Calculated properties

| compound | case | functional | remark | result |
|---|---|---|---|---|
| amorphous indium-gallium oxide (1:1 In:Ga) | O atom (bonded to 2 In and 1 Ga; 2.96 Å from the defect) (the higher in coupling of 2 such) at interstitial H (charge -1; as H on metal; nearest metals In at 1.8 Å, In at 2.0 Å, Ga at 3.1 Å, Ga at 3.5 Å and Ga at 3.7 Å) | LAK on r2SCAN geometries | such values missed their lab check; a learned potential made the glass; usually not the lowest form at this charge | quadrupole coupling C_Q of ¹⁷O 4.36 MHz |
| β-Si3N4(0001) with 6.0 OH and 6.0 NH per nm² | ordered monolayer of the aminosilane C15H33NSi (O-H* + R-SiMe2(NMe2) → O-SiMe2R* + HNMe2, R = undec-10-enyl), 2 molecules per nm², 1 per cell | BEEF-vdW on rev-vdW-DF2 geometries | this kind of calculation missed its lab check; such changes were mostly too negative | change in work function on coating (the step in the vacuum level, with no band bending) -0.98 eV |
| Ge(110) covered by 1 ML F (one per top Ge atom) | etch step (*Ge)GeF3 + Br(g) → *Ge• + GeBrF3(g) (Br• breaking the last Ge-Ge back bond; once the site has reacted with 2 F2), surface area of 1.36 nm² per cell | HSE06-D3(BJ)//r2SCAN+rVV10 with a ωB97M-V cluster correction | r2SCAN+rVV10 missed its lab check on barriers; semilocal DFT tends to lower or remove radicals' barriers; without the halogen atom's spin-orbit coupling | transition-state energy (relative to the separated reactants) 0.25 eV |
| isolated Zn adatom at the A step of stepped Os(0001) (square microfacet) | - | GGA-PBEsol | the same calculation in r2SCAN+rVV10 missed its lab check on barriers | hopping barrier on the upper terrace 0.099 eV; hopping barrier along the step's foot 0.590 eV; barrier for descending the step by a hop, from its upper edge 0.051 eV; Ehrlich-Schwoebel barrier by a hop (descent saddle less terrace saddle) -0.031 eV |